Computed values

Q: What does PBE0-D3(BJ) give for the gas-phase reaction V(NiPr2)4 → V(NHiPr)(NiPr2)3 + propene?
A: The absolute wavenumber of the transition state's imaginary normal mode is 898 cm⁻¹, the length of the C-H bond being cleaved at the first-order saddle point is 1.690 Å, the length of the N-C bond being cleaved at the first-order saddle point is 1.536 Å and the forming N-H bond length in the transition state is 1.143 Å.

Task: estimate the PBE0-D3(BJ) result for the gas-phase reaction GaH3 + NH3 → GaH2(NH2) + H2.
Answer: absolute wavenumber of the transition state's imaginary normal mode 1342 cm⁻¹, length of the N-H bond being cleaved at the first-order saddle point 1.422 Å, length of the Ga-H bond being cleaved at the first-order saddle point 1.858 Å, TS H-H distance (new bond) 0.984 Å and forming Ga-N bond length in the transition state 1.970 Å

Q: What does PBE0-D3(BJ) give for the gas-phase reaction Bi(OMe)3 + NH3 → Bi(NH2)(OMe)2 + MeOH?
A: The absolute wavenumber of the transition state's imaginary normal mode is 880 cm⁻¹, the length of the N-H bond being cleaved at the first-order saddle point is 1.205 Å, the length of the Bi-O bond being cleaved at the first-order saddle point is 2.385 Å, the forming O-H bond length in the transition state is 1.285 Å and the forming Bi-N bond length in the transition state is 2.267 Å.

Task: estimate the PBE0-D3(BJ) result for the gas-phase reaction CoCp2 + HF → CoCpF + CpH (remark: a ground state's spin is unsure).
Answer: absolute wavenumber of the transition state's imaginary normal mode 904 cm⁻¹, length of the F-H bond being cleaved at the first-order saddle point 1.165 Å, length of the Co-C bond being cleaved at the first-order saddle point 3.060 Å, forming C-H bond length in the transition state 1.387 Å and forming Co-F bond length in the transition state 1.907 Å

Q: What does PBE0-D3(BJ) give for the gas-phase reaction Al(iPr-amd)I2 → Al(CH3)I2 + CH3CH(CH3)NC(CH3)NCHCH3 (iPr-amd: N,N'-diisopropylacetamidinate) (remark: a bond opens before this saddle, over an unknown barrier)?
A: The modulus of the imaginary harmonic frequency of the transition structure is 436 cm⁻¹, the breaking C–C bond length in the transition state is 1.993 Å, the transition-state Al–N bond length for the bond being broken is 2.973 Å and the Al-C bond length in the transition state (forming bond) is 2.113 Å.